DFT results

Crystal & Symmetry & Method & Volume [Å³/atom] \\
\hline
GaCoFe & P-3m1 & r²SCAN & 12.0 \\
Cd2BaP2 & P-3m1 & r2SCAN+rVV10 & 25.3 \\
GaTi3C2 MAX phase & - & r²SCAN & 12.5 \\
Ni3CuO6 & P1 & r²SCAN & 10.2 \\
Pd6FeTa & P4/mmm & r²SCAN & 14.8 \\
BeCs2O2 & P2_1/c & r²SCAN & 22.2 \\
MnCd4Te5 & I-4m2 & r2SCAN+rVV10 & 33.8 \\
GaInN2 & I-42d & HSE & 13.3 \\
Ir2Bi5O12 & C2/m & GGA-PBEsol & 14.3 \\
Ni2Ca3 & C2/m & r²SCAN & 24.7 \\
ScAgSe2 & P2_12_12_1 & r²SCAN & 22.3 \\
HfMgN2 & I4_1/amd & r2SCANh & 11.1 \\
V2LiN3 & Cmcm & r²SCAN & 10.1 \\
Au3SrSi & P4/nmm & r²SCAN & 21.4 \\
MnPd6Zn5 & Cmmm & r²SCAN & 14.1 \\
GaPt5Mn2 & Cmmm & r²SCAN & 14.9 \\